First-principles data

ωB97M-V//r²SCAN+rVV10 predicts that the etch step (*O)2SiF2 + CF3(g) → (*O)SiF2• + *OCF3 (CF3• breaking the Si-O back bond, from the O side; once the site has reacted with 1 HF) on amorphous SiO$_2$ with 4.1×10¹⁴ F atoms/cm² (at a site where one Si atom starts bonded to F at 1.56, F at 1.57, O at 1.60, O at 1.60 Å, 1.45 nm² cell) (remark: not checked against measurements; a structure isn't fully relaxed; one patch of a glass that a learned potential made; one site of one small amorphous model; the surface is metastable, as it has a lower form) has an adsorption energy before reaction (negative if bound) of -0.31 eV and a reaction energy (from the separated reactants to the product) of 0.98 eV.